First-principles data

zinc telluride (space group F-43m), 90° Shockley partials, slip vector 1/6⟨112⟩ on (111), dislocation line ∥ ⟨110⟩, minimum-energy core of those found, 20 Å between the two cores of the dipole by r2SCAN (remark: not checked against measurements; the cell has little or no gap, so it may not be converged) -> smallest bond angle (at the Te core) 98 degrees, largest bond angle (at the Te core) 120 degrees